DFT results

According to HSE06, a (010)-oriented Ba₃In₄Ge₂ surface (C2/m) (4.8 Å thick film) has a WF of 2.59 eV. At the PBEsol level, a (010) slab of ZrTaC₂ (ca. 9 Å thick, outermost tantalum exchanged for molybdenum) shows a WF of 3.64 eV.